| Crystal | Space group | System | Functional | Remark | Result |
|---|---|---|---|---|---|
| TaTiSb | I4/mmm | (0 0 1)-oriented surface, 14.3 Å film | BEEF-vdW | - | density of states within about 0.2 eV of the Fermi level 0.786 states/eV per atom |
| Sn4CuAuNi2 | P-3m1 | (10-10)-oriented surface, 10.5 Å film | WC | - | density of states within about 0.2 eV of the Fermi level 0.559 states/eV per atom |
| Cu3Pt4 | I4/mmm | - | TM | - | density of states within about 0.2 eV of the Fermi level 1.031 states/eV per atom |
| La4CaN4 | I4/m | (1 0 0)-oriented surface, 8.2 Å film | GGA-PBEsol | - | density of states within about 0.2 eV of the Fermi level 0.437 states/eV per atom |
| Ga2ZnPt2 | P4/mbm | (1 0 0)-oriented surface, 3.5 Å film | HISS | - | density of states within about 0.2 eV of the Fermi level 0.446 states/eV per atom |
| Y2PTe | P63/mmc | (11-20)-oriented surface, 6.1 Å film | DFT-LDA | - | density of states within about 0.2 eV of the Fermi level 0.680 states/eV per atom |
| AlGa5Mn6 | Cmmm | (0 1 0)-oriented surface, 5.7 Å film | GGA-PBEsol | - | density of states within about 0.2 eV of the Fermi level 0.839 states/eV per atom; largest spin moment on one atom 3.156 μB |
| AlLaGe2 | Cmcm | (0 0 1)-oriented surface, 11.8 Å film | GGA-PBEsol | - | density of states within about 0.2 eV of the Fermi level 0.448 states/eV per atom |
| InPdSr | P-62m | - | GAM | doubtful | density of states within about 0.2 eV of the Fermi level 0.551 states/eV per atom |
| Mo2Nb2CN3 | P2/m | - | WC | - | density of states within about 0.2 eV of the Fermi level 0.278 states/eV per atom |
| Hf2NiCu3Ga2 | P3m1 | (11-20) surface, 10.3 Å film | HSE | - | density of states within about 0.2 eV of the Fermi level 0.448 states/eV per atom |
| Ga2Pd2PtRh | - | (110) thin film, about 7 Å thick (on the ordered crystal's own axes), with In for the outermost Ga | r²SCAN | - | density of states within about 0.2 eV of the Fermi level 0.608 states/eV per atom |